DFT results

[DFT-r2SCAN] zinc telluride (ZnTe) [F-43m], S substituting for Te at an undissociated screw dislocation, b = 1/2⟨110⟩, ξ ∥ ⟨110⟩, lowest-energy core among those found, 17.3 Å of line per defect: nearest-neighbor distance of S at the dislocation core, charge state 0 = 2.22 Å, Loewdin partial charge of the sulfur atom at the dislocation core, for overall defect charge 0 = -1.08 e, separation between the most favourable binding site and the centre of the dislocation core in charge state 0 = 1.2 Å, excess Voronoi cell volume in the defect-free core at its preferred segregation site (charge state 0) = 9.9 %